{"compound": "Re solute atom at the [1-10]-axis Σ3 symmetric tilt CSL boundary on the (111) plane of bcc Mo", "system": "one impurity atom per 0.69 nm²", "method": "RPBE", "remark": "the same calculation in r2SCAN missed its lab check", "segregation energy at the most stable site, relative to a substitutional site in bulk Mo (negative = favorable segregation) [eV]": -0.46}